Simulation summary

[r2SCAN] Zr8Hf7RhO32 (No. 1): volume = 11.3 Å^3/atom